Computed values

Within PBEsol, a (001)-oriented surface of cesium diiodobromide (Pnma) (14.5 Å film) is found to have a valence band maximum below the vacuum level of 6.0 eV.
A (110)-oriented surface of AgInHfS3 (Cmcm) (3.5 Å film) was studied in MS0, where its valence band maximum below the vacuum level equals 4.6 eV.
A (11-20)-oriented surface of Na5HCl4 (R-3m) (7.8 Å film) was studied in r2SCAN, where its valence band maximum below the vacuum level equals 5.1 eV.
A (11-20)-oriented surface of KTlCl2 (R3m) (10.8 Å film) was studied in r2SCAN+SOC, where its valence band maximum below the vacuum level equals 5.9 eV.